When orthorhombic CaUSi₄ [Pmma] (2 + 2 superlattice) is calculated with DFT-PBEsol (remark: not the ground state), the density is 5.927 g/cm³, the mean distance to the nearest neighbour is 2.538 Å, the lattice constant a is 3.913 Å, the lattice constant b is 3.988 Å, the lattice constant c is 14.02 Å and the mean distance from U to its 12 nearest neighbours is 3.022 Å.
When a sheet of SnHgSe2 (two layers, turned 180°, Se over Sn) is calculated with EV93 (remark: doubtful: the gap is so narrow that the bands may be crossed or inverted), the calculated smallest direct gap is 0.086 eV.
When orthorhombic HfZrRh₂Pd₂Ag₂ [Pmmm] (1 + 1 superlattice) is calculated with SOGGA, the density of states within about 0.4 eV of the Fermi level is 0.306 states/eV per atom.
We ran r2SCAN+D3(BJ) on ZrCl2Br2 [P2/c] and found that its volume is 30 Å³ per atom.
We ran optB88-vdW on orthorhombic Ni₃Sn [Pmmn] and found that its density of states within about 0.4 eV of the Fermi level is 0.878 states/eV per atom.
When trigonal CsAlBiH [P3m1] is calculated with DFT (LDA), the volume is 28 Å³ per atom.
When rhombohedral Ca₄CdSnPb [R-3m] (2 + 2 superlattice) is calculated with DFT (r2SCAN), the density is 4.461 g/cm³, the mean distance to the nearest neighbour is 3.281 Å, the lattice constant a is 5.406 Å, the lattice constant c is 52.83 Å, the mean distance from Sn to its 8 nearest neighbours is 3.302 Å and the mean distance from Pb to its 8 nearest neighbours is 3.313 Å.
We ran MACE-MPA-0 (machine-learned potential) on hexagonal Li₂TaNbO₄ [P-6m2] (1 + 1 superlattice) and found that its volume is 10 Å³ per atom.
We ran DFT (r2SCAN) on purple gold (AuAl₂) and found that its density of states within about 0.4 eV of the Fermi level is 0.288 states/eV per atom.
We ran SCAN+rVV10 on full-Heusler Fe2TiGe [Fm-3m] and found that its calculated band gap is 0.6 eV.
We ran rSCAN on tetragonal ZrGaSn₂ [I4/mmm] (remark: doubtful: it includes the strain energy of another functional's geometry) and found that its formation energy is -0.2 eV per atom.
We ran r2SCAN+rVV10 on hexagonal Cu₁₀AlIn [P-62m] (1 + 1 superlattice) and found that its calculated band gap is 0.0 eV.